Nb6MnTl in Pm-3 was studied in HISS, where its calculated energy band gap equals 0.0 eV. Sr2OTe in P4/nmm, #129 was studied in DFT-LDA, where its calculated energy band gap equals 1.7 eV. SrAgAuSiTe3Se in P1 was studied in evGW@r2SCAN, where its calculated energy band gap equals 1.6 eV. Within GGA-PBEsol, CsMnVCl6 in P312, #149 is found to have a calculated energy band gap of 0.0 eV. Within HISS, Mn2Li3Au3 in Pmmm, #47 (remark: not the ground state) is found to have a calculated energy band gap of 0.0 eV. Within GW (G0W0 from HSE06), CuGaP2Se6 in P-31c, #163 is found to have a calculated energy band gap of 1.3 eV. Within HSE, Al3As2Sb in Immm, #71 is found to have a calculated energy band gap of 0.0 eV. ScAlSi2 in P-3m1 was studied in HSE, where its calculated energy band gap equals 0.0 eV.